Computed values

Calculations on MgHg2 [I4/mmm] with PBEsol + Boltzmann transport with electron-phonon scattering (remark: the same calculation in r2SCAN missed its lab check on Hall coefficients for a constant mean free path) yield an ordinary R_H (B ∥ a, B → 0, 295 K) of -1.15 ×10⁻¹⁰ m³/C, a low-field ordinary R_H (295 K, H ∥ c) of -1.94 ×10⁻¹⁰ m³/C, an orientationally averaged weak-field ordinary Hall coefficient at 295 K of -1.41 ×10⁻¹⁰ m³/C and a phonon-limited μ_H at 295 K (from directional averages) of 12 cm²/Vs.
With PBEsol + Boltzmann transport with a constant mean free path, we obtain for orthorhombic BaNi₂P₄ (r2SCAN-relaxed structure, a < b < c) (remark: the same calculation in r2SCAN missed its lab check) an ordinary R_H (B ∥ a, B → 0, 295 K) of 3.01 ×10⁻¹⁰ m³/C, an ordinary R_H (B ∥ b, B → 0, 295 K) of 6.56 ×10⁻¹⁰ m³/C, a low-field ordinary R_H (295 K, H ∥ c) of 1.76 ×10⁻¹⁰ m³/C and an orientationally averaged weak-field ordinary Hall coefficient at 295 K of 3.78 ×10⁻¹⁰ m³/C.
Calculations on LaRh₆Ge₄ [P6̄m2] (crystal structure from r2SCAN) with HSE06 + Boltzmann transport with a constant mean free path (remark: the same calculation in r2SCAN missed its lab check) yield an ordinary R_H (B ∥ a, B → 0, 295 K) of 5.10 ×10⁻¹⁰ m³/C, a low-field ordinary R_H (295 K, H ∥ c) of -10.7 ×10⁻¹⁰ m³/C and an orientationally averaged weak-field ordinary Hall coefficient at 295 K of -0.155 ×10⁻¹⁰ m³/C.
With LAK + Boltzmann transport with a constant mean free path, we obtain for LuCu₂ [Imma] (r2SCAN-relaxed structure, a < b < c) (remark: the same calculation in r2SCAN missed its lab check) an ordinary R_H (B ∥ a, B → 0, 295 K) of -0.437 ×10⁻¹⁰ m³/C, an ordinary R_H (B ∥ b, B → 0, 295 K) of 0.418 ×10⁻¹⁰ m³/C, a low-field ordinary R_H (295 K, H ∥ c) of 1.42 ×10⁻¹⁰ m³/C and an orientationally averaged weak-field ordinary Hall coefficient at 295 K of 0.466 ×10⁻¹⁰ m³/C.
With PBEsol + Boltzmann transport with a constant relaxation time, we obtain for ZrBeSi [P6₃/mmc] (crystal structure from r2SCAN) (remark: the same calculation in r2SCAN missed its lab check on Hall coefficients for a constant mean free path) an ordinary R_H (B ∥ a, B → 0, 295 K) of -18.1 ×10⁻¹⁰ m³/C, a low-field ordinary R_H (295 K, H ∥ c) of -40.5 ×10⁻¹⁰ m³/C and an orientationally averaged weak-field ordinary Hall coefficient at 295 K of -25.6 ×10⁻¹⁰ m³/C.
With r2SCAN + Boltzmann transport with a constant relaxation time, we obtain for RbAu₄In₆ [P6̄m2] (crystal structure from r2SCAN) (remark: this method missed its lab check on Hall coefficients for a constant mean free path) an ordinary R_H (B ∥ a, B → 0, 295 K) of 1.36 ×10⁻¹⁰ m³/C, a low-field ordinary R_H (295 K, H ∥ c) of 6.20 ×10⁻¹⁰ m³/C and an orientationally averaged weak-field ordinary Hall coefficient at 295 K of 2.98 ×10⁻¹⁰ m³/C.
With HSE06 + Boltzmann transport with a constant relaxation time, we obtain for A15 trimolybdenum silicide [Pm3̄n] (crystal structure from r2SCAN) (remark: the same calculation in r2SCAN missed its lab check on Hall coefficients for a constant mean free path; the mean Hall coefficient's sign depends on the scattering that is assumed) a weak-field ordinary Hall coefficient at 295 K of 0.445 ×10⁻¹⁰ m³/C.
Calculations on antiperovskite La₃InC (crystal structure from r2SCAN) with HSE06 + Boltzmann transport with a constant mean free path (remark: the same calculation in r2SCAN missed its lab check) yield a weak-field ordinary Hall coefficient at 295 K of 5.76 ×10⁻¹⁰ m³/C.
Calculations on tetragonal PdO [P42/mmc] (r2SCAN structure) with LAK + Boltzmann transport with a constant relaxation time (remark: the same calculation in r2SCAN missed its lab check on Hall coefficients for a constant mean free path; it has a gap, or nearly one, in some functional, so may be no metal; the mean Hall coefficient's sign depends on the scattering that is assumed) yield an ordinary R_H (B ∥ a, B → 0, 295 K) of -23.7 ×10⁻¹⁰ m³/C, a low-field ordinary R_H (295 K, H ∥ c) of 47.2 ×10⁻¹⁰ m³/C and an orientationally averaged weak-field ordinary Hall coefficient at 295 K of -0.047 ×10⁻¹⁰ m³/C.
Calculations on BaPdSb₂ [Cmcm] (at the r2SCAN equilibrium geometry, lattice constants ordered a < c < b) with r2SCAN+SOC + Boltzmann transport with a constant mean free path (remark: the same calculation in r2SCAN missed its lab check; without dispersion, so weakly bound layers or chains may lie too far apart; so anisotropic that a polycrystal's value can lie far from the mean) yield an ordinary R_H (B ∥ a, B → 0, 295 K) of -8.33 ×10⁻¹⁰ m³/C, an ordinary R_H (B ∥ b, B → 0, 295 K) of 3.83 ×10⁻¹⁰ m³/C, a low-field ordinary R_H (295 K, H ∥ c) of 22.4 ×10⁻¹⁰ m³/C and an orientationally averaged weak-field ordinary Hall coefficient at 295 K of 5.97 ×10⁻¹⁰ m³/C.
Calculations on LuCu2Si2 [I4/mmm] (r2SCAN structure) with r2SCAN + Boltzmann transport with a constant relaxation time (remark: this method missed its lab check on Hall coefficients for a constant mean free path) yield an ordinary R_H (B ∥ a, B → 0, 295 K) of 1.22 ×10⁻¹⁰ m³/C, a low-field ordinary R_H (295 K, H ∥ c) of 0.272 ×10⁻¹⁰ m³/C and an orientationally averaged weak-field ordinary Hall coefficient at 295 K of 0.907 ×10⁻¹⁰ m³/C.
With r2SCAN + Boltzmann transport with a constant mean free path, we obtain for low-temperature triclinic iridium ditelluride (r2SCAN-relaxed structure, a < b < c) (remark: this method missed its lab check; without dispersion, so weakly bound layers or chains may lie too far apart; the mean Hall coefficient's sign depends on the scattering that is assumed; so anisotropic that a polycrystal's value can lie far from the mean) an orientationally averaged weak-field ordinary Hall coefficient at 295 K of 3.22 ×10⁻¹⁰ m³/C.